Computed values

At the r²SCAN on HSE06 geometries level, Y on Al's site next to a vacancy of N in wurtzite AlN [P63mc] (charge -1, spin 1, about Cs symmetry, nucleus: N with 4 Al at 1.86 to 1.95 Å, 3.65 Å from the atom with the most spin, mean of 2 alike) (remark: the ground state is unsure) shows a CQ(¹⁴N) of 0.13 MHz and a N↑ − N↓ in the atom's Voronoi cell of 0.062 electrons.